Calculated properties

Crystal & Symmetry & System & Theory & Remark & Result \\
\hline
D019 MoCo$_{3}$ & - & Ti$_{\mathrm{Mo}}$, 1 out of 6 & DFT-PBEsol & - & lattice constant a 5.032 angstrom; cell length c 4.029 angstrom; average of the 12 shortest interatomic distances from the doping site 2.523 angstrom; relative change in volume per atom -0.315 % \\
Na2Li2SrP2 & R-3m & neutral Na-on-Li antisite, 49-atom cell, from the pure elements & DFT-r2SCAN & - & energy of formation 0.78 eV \\
D022 TaAl$_3$ & I4/mmm, #139 & substitutional Bi on the Al site (site 1 of 2), 1 out of 27 & DFT-HSE06 & - & ΔE$_{sub}$ 3.70 eV \\
Ba$_{3}$Pt$_{4}$Sn$_{4}$ & I$\bar{4}$3m & - & DFT-PBEsol & - & lattice constant a 8.378 angstrom \\
ordered Hf$_{0.6}$Ti$_{0.4}$S$_{2}$ & - & Se$_{\mathrm{S}}$ (site 3 of 5) in a sheet, 1 out of 20 & DFT-PBEsol & - & ionization potential (IP) 6.00 eV \\
ordered InP$_{0.625}$As$_{0.375}$ & P3m1 & - & HISS & - & calculated largest E$_{g}$ near the Fermi energy 1.277 eV; calculated gap between the highest occupied and lowest unoccupied levels 1.277 eV \\
CaZnPH & R$\bar{3}$m & - & PET-OMAD-S (machine-learned potential) & - & wavenumber of the lowest-lying optical phonon at the Brillouin zone centre (negative if imaginary) 92.38 cm⁻¹ \\
orthorhombic lanthanum titanium trioxide & Pnma & P$_{\mathrm{O}}$ (4-fold site), 1 out of 24 & DFT-r2SCAN & - & N(E) within ~0.4 eV of E$_{F}$ 0.429 states/eV per atom \\
MnNiCu$_{2}$ & I$\bar{4}$m2 & (100)-oriented surface, d$_{slab}$ = 3.6 Å & DFT-r2SCAN & - & magnetic moment per atom 1.24 μB/atom \\
RhPtNiGa & F$\bar{4}$3m & (110)-oriented surface, d$_{slab}$ = 6.3 Å & DFT-PBEsol & - & magnetic moment per atom 0.33 μB/atom \\
La$_{3}$Bi$_{7}$ & - & (010)-oriented slab, thickness of about 13 Å, with substitution of the outermost Bi by Sn & DFT-HSE06 & doubtful & N(E) within ~0.2 eV of E$_{F}$ 0.582 states/eV per atom \\
Sc$_{2}$CoGa & P4/mmm & - & DFT-PBEsol & - & N(E) within ~0.4 eV of E$_{F}$ 0.553 states/eV per atom; spin polarization around the Fermi energy 6.62 %; highest spin moment of any atom 0.724 μ_B \\
In$_{2}$Ga$_{2}$SnO$_{8}$ & C2/m & Vac$_{\mathrm{O}}^{0}$ (next to 3 Ga and 1 In), 39-atom supercell, referenced to the pure elements & DFT-PBEsol & - & energy of formation 3.86 eV \\
ZrSn$_{3}$S$_{7}$Se & Pm & - & RS-DDH & - & calculated largest E$_{g}$ near the Fermi energy 1.208 eV; calculated gap between the highest occupied and lowest unoccupied levels 1.208 eV \\
IrPdGe2 & Pmn21 & (100) surface, 7.3 Å film & DFT-HSE06 & - & calculated energy gap 0.00 eV \\
MgYAlGe2 & P3m1 & As substituting for Ge (next to 1 Al, 3 Mg and 3 Y), 1 in 12 & DFT-PBEsol & doubtful & N(E) within ~0.4 eV of E$_{F}$ 0.184 states/eV per atom \\
Ru$_{4}$PdSi$_{5}$ & P4/mmm & (110)-oriented surface, d$_{slab}$ = 6.2 Å & r2SCAN+SOC & - & N(E) within ~0.2 eV of E$_{F}$ 0.479 states/eV per atom \\
boron monoselenide (BSe) & R$\bar{3}$m & - & DFT (LDA) & - & volume per atom 15.6 A^3/atom \\
Zr3W3Al2C4 & P3m1 & Nb substituting for Zr (site 2 of 3), 1 in 12 & DFT-HSE06 & doubtful: it includes the strain energy of another functional's geometry & ΔE$_{sub}$ 0.35 eV \\
Hf$_{2}$NiGe$_{2}$ & C2/m & (010)-oriented surface, d$_{slab}$ = 7.8 Å & SG4 & - & E$_{vac}$ − E$_{F}$ 4.25 eV \\
Sr$_{2}$IrN$_{2}$ & I4/mmm & - & DFT-PBEsol & - & formation energy per atom -0.62 eV atom⁻¹ \\
Cu$_{2}$Cr$_{3}$SbS$_{8}$ & R$\bar{3}$m & Vac$_{\mathrm{Cu}}^{0}$, 28-atom supercell, referenced to the pure elements & MACE-MPA-0 (machine-learned potential) & - & energy of formation 0.85 eV \\
As$_{4}$BrCa$_{8}$ClI$_{2}$ & P2/m, No. 10 & - & DFT-PBEsol & doubtful: it relaxed to a cell whose proportions differ from the given one's by over 8% & enthalpy of mixing ΔH$_{mix}$ from the R$\bar{3}$m end members Ca$_{4}$As$_{2}$BrI and Ca$_{4}$As$_{2}$ClI 1.272 meV per atom \\
Rb$_{2}$MgHF$_{3}$ & - & (100)-oriented slab, approximately 10 Å in thickness, {100}-oriented in the parent tetragonal frame, cesium in place of the outermost rubidium & SOGGA & - & electron affinity χ 0.79 eV \\